Q: What does HSE06 hybrid DFT give for a neutral missing Ti atom (v_Ti) in Ti4Nb4Rh [I4/mmm, tetragonal] (supercell of 27 atoms)?
A: The electronic DOS in a window of about ±0.4 eV centered on the Fermi energy is 0.970 states/eV per atom.

Q: What does DFT (PBEsol) give for a Ga dopant on a Zn site (Ga_Zn) in Pd2AgZn [P4/mmm, tetragonal] (with 12.5% gallium)?
A: The electronic DOS in a window of about ±0.4 eV centered on the Fermi energy is 0.255 states/eV per atom.

Q: What does r2SCAN+D3(BJ)-ATM give for a neutral Zr-on-Pd antisite (Zr_Pd) (site 2 of 5) in ZrPd14In [P4/mmm, tetragonal] (supercell of 32 atoms)?
A: The electronic DOS in a window of about ±0.4 eV centered on the Fermi energy is 0.797 states/eV per atom.

Task: estimate the r2SCAN meta-GGA result for a Pt dopant on a Co site (Pt_Co) (site 2 of 6) in Co6Pd [P-3m1, trigonal] (with 2.08% platinum).
Answer: electronic DOS in a window of about ±0.4 eV centered on the Fermi energy 0.779 states/eV per atom, spin polarization near E_F -67.93 %, net magnetic moment of the simulation cell (spin only) 87.51 Bohr magnetons and highest spin magnetic moment among all atomic sites 1.990 Bohr magnetons